First-principles data

[rev-vdW-DF2] the reaction Ru(Me-amd)2(CO)2* → Ru(CH3NC(CH3)NCH2)(Me-amd)(CO)2* + H* on Ru(0001) precovered with 10.1 H per nm², 1.59 nm² cell, Me-amd: N,N'-dimethylacetamidinate (remark: the search may have missed a lower arrangement of the layer): transition-state C–H bond length for the bond being broken = 1.51 Å, transition-state imaginary-mode wavenumber with immobile slab atoms, sign dropped = 988 cm-1, total net Bader charge of the adsorbed species in the TS geometry = -0.86 e, zero-point vibrational energy correction to the forward reaction barrier = -0.13 eV